{"compound": "InGa₄P₄As", "space_group": "Cm", "system": "(010) face, 3.9 Å film", "method": "HSE06", "specific surface energy [J/m^2]": 0.58}